| crystal | symmetry | theory | result |
|---|---|---|---|
| Al1 Ga2 Zn6 | C2/m, No. 12 | r²SCAN | interband ε_2 at 3 eV 12; interband ε_2 at 5 eV 2.2 |
| Cu1 Rh1 Sr1 Zn1 | R3m, No. 160 | r²SCAN | interband ε_2 at 3 eV 7.9; interband ε_2 at 5 eV 3.3 |
| Mo1 P4 | C2/c, No. 15 | r²SCAN | interband ε_2 at 0.5 eV 1.8; interband ε_2 at 0.75 eV 4.3; interband ε_2 at 1 eV 4.3; interband ε_2 at 1.25 eV 5.3; interband ε_2 at 1.5 eV 10; interband ε_2 at 2 eV 15 |
| Cu1 Rh2 Sn2 | Pmma, No. 51 | r²SCAN | interband ε_2 at 0.5 eV 54; interband ε_2 at 0.75 eV 32; interband ε_2 at 1 eV 23; interband ε_2 at 1.25 eV 19; interband ε_2 at 1.5 eV 14; interband ε_2 at 2 eV 11 |
| BiPdPtO6 | P-31c | r²SCAN | interband ε_2 at 0.5 eV 11; interband ε_2 at 0.75 eV 11; interband ε_2 at 1 eV 6.0; interband ε_2 at 1.25 eV 3.1; interband ε_2 at 1.5 eV 3.8; interband ε_2 at 2 eV 5.9 |
| Bi1 Na1 Pb1 | Cmc2₁, No. 36 | r2SCAN+rVV10 | interband ε_2 at 3 eV 16; interband ε_2 at 5 eV 4.6 |
| Al1 Mg14 Sb1 | Amm2, No. 38 | r²SCAN | interband ε_2 at 0.5 eV 208; interband ε_2 at 0.75 eV 125; interband ε_2 at 1 eV 85; interband ε_2 at 1.25 eV 47; interband ε_2 at 1.5 eV 28; interband ε_2 at 2 eV 14 |
| Al2 La4 Mg1 | R-3m, No. 166 | r²SCAN | interband ε_2 at 3 eV 12; interband ε_2 at 5 eV 4.2 |
| Ga5 Ir6 Zn1 | Cmmm, No. 65 | r²SCAN | interband ε_2 at 3 eV 13; interband ε_2 at 5 eV 6.8 |
| As3 P1 Te4 Y8 | R-3m, No. 166 | r2SCAN+rVV10 | interband ε_2 at 3 eV 7.2; interband ε_2 at 5 eV 10 |
| Ag2 Mg15 Sr2 | R-3m, No. 166 | r²SCAN | interband ε_2 at 0.5 eV 114; interband ε_2 at 0.75 eV 69; interband ε_2 at 1 eV 38; interband ε_2 at 1.25 eV 28; interband ε_2 at 1.5 eV 28; interband ε_2 at 2 eV 14 |
| Ca2Rh2As | Fdd2 | r²SCAN | interband ε_2 at 0.5 eV 33; interband ε_2 at 0.75 eV 38; interband ε_2 at 1 eV 32; interband ε_2 at 1.25 eV 23; interband ε_2 at 1.5 eV 18; interband ε_2 at 2 eV 12 |
| In4 Mg4 Sn1 | I4/mmm, No. 139 | r²SCAN | interband ε_2 at 3 eV 5.8; interband ε_2 at 5 eV 1.0 |
| CrRh3S4 | P-43m | r²SCAN | interband ε_2 at 0.5 eV 34; interband ε_2 at 0.75 eV 26; interband ε_2 at 1 eV 18; interband ε_2 at 1.25 eV 9.8; interband ε_2 at 1.5 eV 17; interband ε_2 at 2 eV 22 |
| SrAu2Bi | Fm-3m | r2SCAN+rVV10 | interband ε_2 at 0.5 eV 42; interband ε_2 at 0.75 eV 30; interband ε_2 at 1 eV 37; interband ε_2 at 1.25 eV 30; interband ε_2 at 1.5 eV 20; interband ε_2 at 2 eV 9.7 |
| PtGaAl | F-43m | r²SCAN | interband ε_2 at 3 eV 3.1; interband ε_2 at 5 eV 5.2 |
| Hf2 Pd5 Pt5 | C2/m, No. 12 | r²SCAN | interband ε_2 at 0.5 eV 72; interband ε_2 at 0.75 eV 52; interband ε_2 at 1 eV 46; interband ε_2 at 1.25 eV 36; interband ε_2 at 1.5 eV 32; interband ε_2 at 2 eV 24 |
| Ru4 Sc5 Sn1 | P4/mmm, No. 123 | r²SCAN | interband ε_2 at 0.5 eV 64; interband ε_2 at 0.75 eV 29; interband ε_2 at 1 eV 20; interband ε_2 at 1.25 eV 25; interband ε_2 at 1.5 eV 20; interband ε_2 at 2 eV 16 |
| Al3 Pd12 Sb1 | P4/mmm, No. 123 | r²SCAN | interband ε_2 at 0.5 eV 47; interband ε_2 at 0.75 eV 40; interband ε_2 at 1 eV 33; interband ε_2 at 1.25 eV 38; interband ε_2 at 1.5 eV 39; interband ε_2 at 2 eV 28 |
| Ca2 Ge3 Li1 | Pnnm, No. 58 | r²SCAN | interband ε_2 at 0.5 eV 5.8; interband ε_2 at 0.75 eV 3.5; interband ε_2 at 1 eV 2.8; interband ε_2 at 1.25 eV 4.8; interband ε_2 at 1.5 eV 8.8; interband ε_2 at 2 eV 14 |
| Ba4 F1 N2 | R-3m, No. 166 | r2SCAN+rVV10 | interband ε_2 at 3 eV 5.8; interband ε_2 at 5 eV 3.2 |
| Ru5 Sc6 Si1 | Cmmm, No. 65 | r²SCAN | interband ε_2 at 0.5 eV 84; interband ε_2 at 0.75 eV 54; interband ε_2 at 1 eV 27; interband ε_2 at 1.25 eV 19; interband ε_2 at 1.5 eV 17; interband ε_2 at 2 eV 15 |
| TiTaRhIr | I-4m2 | r²SCAN | interband ε_2 at 3 eV 22; interband ε_2 at 5 eV 15 |
| Ca1 Se4 Y3 | Cmmm, No. 65 | r²SCAN | interband ε_2 at 3 eV 0.93; interband ε_2 at 5 eV 6.2 |
| Mg1 Pd1 Sr1 Zn2 | Imm2, No. 44 | r²SCAN | interband ε_2 at 3 eV 5.0; interband ε_2 at 5 eV 2.8 |
| Ga3 Ru1 Sc3 | C2/m, No. 12 | r²SCAN | interband ε_2 at 0.5 eV 65; interband ε_2 at 0.75 eV 42; interband ε_2 at 1 eV 34; interband ε_2 at 1.25 eV 28; interband ε_2 at 1.5 eV 22; interband ε_2 at 2 eV 16 |
| Ru2 Sn1 Zr1 | P4/mmm, No. 123 | r²SCAN | interband ε_2 at 3 eV 20; interband ε_2 at 5 eV 15 |
| Pt6 Si1 Zn5 | Immm, No. 71 | r²SCAN | interband ε_2 at 0.5 eV 27; interband ε_2 at 0.75 eV 22; interband ε_2 at 1 eV 38; interband ε_2 at 1.25 eV 25; interband ε_2 at 1.5 eV 17; interband ε_2 at 2 eV 12 |
| YPdPt4Al2 | I4/mmm | r²SCAN | interband ε_2 at 0.5 eV 17; interband ε_2 at 0.75 eV 27; interband ε_2 at 1 eV 27; interband ε_2 at 1.25 eV 22; interband ε_2 at 1.5 eV 29; interband ε_2 at 2 eV 23 |
| B12 Ba1 Y1 | Fm-3m, No. 225 | r²SCAN | interband ε_2 at 3 eV 4.1; interband ε_2 at 5 eV 8.8 |
| Hf3 In2 Zr3 | Pmmm, No. 47 | r²SCAN | interband ε_2 at 3 eV 14; interband ε_2 at 5 eV 6.7 |
| Cu1 Pd15 Zn4 | P4/mmm, No. 123 | r²SCAN | interband ε_2 at 3 eV 9.1; interband ε_2 at 5 eV 5.7 |